Crystal & Space group & Functional & Result \\
\hline
Ca-Ni-Pt-Zn compound Ca2NiPtZn & Imm2, #44 & DFT-r2SCAN & elastic constant (C44) 26.2 GPa; elastic constant (C55) 46.4 GPa; elastic constant (C66) 30.1 GPa \\
K2CdZr(C2O4)4·8H2O & I-4 & r2SCAN+rVV10 & elastic constant (C16) -3.4 GPa \\